DFT results

[RPBE//r²SCAN+rVV10] Si(100)-(2×1), with one Br on each dimer atom, etch step (*Si)2(*SiBr)SiBr + Br2(g) → (*Si)2SiBr2 + *SiBr2 (Br2 breaking the Si-Si dimer bond), 1.18 nm² cell (remark: r2SCAN+rVV10 missed its lab check on barriers; a lower path may exist): energy barrier from the adsorbed state = 2.04 eV, ΔETS (relative to the separated reactants) = 2.15 eV
[rev-vdW-DF2//r²SCAN+rVV10] α-cristobalite SiO2(101) with 4.9 single silanols per nm², reaction O-Y(MeCp)2* + H2O → O-Y(MeCp)(OH)* + MeCpH (co-reactant's ligand exchange; following O-H* + Y(MeCp)3 → O-Y(MeCp)2* + MeCpH; the grafted Y is bonded to one O and one OH of the surface), 1.63 nm² cell (remark: r2SCAN+rVV10 missed its lab check on barriers): reaction barrier with respect to the adsorbed initial state = 0.74 eV, ΔETS (vs. separated reactants) = -0.18 eV, Ea,rev (from adsorbed products) = 0.28 eV
[rev-vdW-DF2//r²SCAN+rVV10] clean β-Si3N4(0001) surface, etch step CHF3(g) → CHF (on 1 N) + 2 F (each on 1 Si), with the surface's Si-N parted, and Si-N and Si-N formed (CHF3 breaking its C-F bond), 1.50 nm² cell (remark: not checked against measurements; the surface is metastable, as it has a lower form): forward barrier from the starting geometry of the path = 0.14 eV, ΔETS vs. isolated reactants = -0.61 eV, back-reaction barrier = 4.77 eV
[r²SCAN+rVV10] H-terminated Ge(001)-(2×1) except at the reaction site, reaction InCl3(g) → InCl2* + Cl* (dissociative adsorption) at the two atoms of one dimer (bare Ge and bare Ge), 2.56 nm² cell (remark: this method missed its lab check on barriers; a higher saddle may lie on the way; no saddle was found): forward barrier from the beginning of the reaction path = 0.14 eV